Simulation summary

DFT-PBEsol run on ThCu2Si2 (100) in P4/nmm, thickness t = 8.2 Å finished: E_vac − EF = 4.1 eV